Calculated properties

Na2TlAgCl6 (R3) by r2SCAN+rVV10 -> shortest Tl–Cl distance 2.60 angstrom, shortest Ag–Cl distance 2.64 angstrom, shortest Na–Cl distance 2.73 angstrom
TiNb2Mo6 (P-1) by r2SCAN -> ρ × λ (worst axis) 11.5 ×10⁻¹⁶ Ω m²
Sr3In4Sn4 (Immm) by r2SCAN (remark: elastically unstable) -> single-crystal elastic constant C11 52.3 GPa, single-crystal elastic constant C12 39.6 GPa, single-crystal elastic constant C13 27.9 GPa, single-crystal elastic constant C22 44.6 GPa, single-crystal elastic constant C23 28.6 GPa, single-crystal elastic constant C33 59.3 GPa
Ir2ZnGa (P4/mmm) by r2SCAN -> mean atomic volume 13.6 Å3/atom
PuCa2O4 (Pbam) by r2SCAN -> shortest Pu–O distance 2.18 angstrom, shortest Ca–O distance 2.31 angstrom
Ag2Cu(SeO3)2 (C2/m) by r2SCAN+rVV10 -> single-crystal elastic constant C44 11.2 GPa, single-crystal elastic constant C55 11.0 GPa, single-crystal elastic constant C66 5.1 GPa, single-crystal elastic constant C15 8.1 GPa, single-crystal elastic constant C25 1.3 GPa, single-crystal elastic constant C35 -11.1 GPa
LiRh3Si2 (P-3m1) by r2SCAN -> ρ × λ (worst axis) 16.6 ×10⁻¹⁶ Ω m²
CsKGeSe2S (C2/m) by r2SCAN+rVV10 -> average Bader charge of Cs 0.80 e, average Bader charge of K 0.83 e, average Bader charge of Ge 1.20 e, average Bader charge of Se -0.94 e, average Bader charge of S -0.94 e
HfInCuS3 (Cmcm) by r2SCAN -> principal EFG component V_zz at the Cu site 0.34 ×10²¹ V/m², copper electric field gradient (EFG) asymmetry parameter 0.80, magnitude of the Cu quadrupole coupling constant 1.78 MHz, highest zero-field quadrupole resonance frequency of the Cu nuclei 0.984 MHz, principal EFG component V_zz at the In site -2.28 ×10²¹ V/m², indium electric field gradient (EFG) asymmetry parameter 0.23
C16H17NO (P21) by r2SCAN+rVV10 shifted to the HSE06 gap -> direct absorption edge (α = 1 μm⁻¹) 5.07 eV, computed absorption onset relative to the band gap 0.05 eV, direct absorption edge (α = 10 μm⁻¹) 5.63 eV, α_direct at λ = 589 nm 0.00 per μm, ideal solar cell efficiency for a 0.5 μm thick absorber with direct absorption only 0.0 %
NaPdIO6 (P312) by r2SCAN -> hole effective mass m_h* in the (001) plane 8.1 mₑ, m*_h,∥c 5.8 mₑ
Ni8FeGe2 (Immm) by r2SCAN -> magnetization M 0.00 μB per atom
In2AgBa2 (C2/m) by r2SCAN -> shear modulus G 15.0 GPa, E 38.8 GPa, Poisson ratio 0.29, density ρ 6.20 g/cm^3, incompressibility K 30.0 GPa, universal anisotropy index A^U 1.1
HgNaCsSe2 (Cmme) by r2SCAN+rVV10 -> b-axis hole effective mass 0.92 mₑ, m*_h,∥c 1.7 mₑ, hole mass along the a-axis 12 mₑ
Fe4YB4 (P4_2/n) by r2SCAN -> average Bader charge of Y 1.78 e, average Bader charge of Fe 0.25 e, average Bader charge of B -0.69 e
AlIr2MgCa2 (Ibam) by r2SCAN -> ε_2^inter(3 eV) 12, ε_2^inter(5 eV) 4.2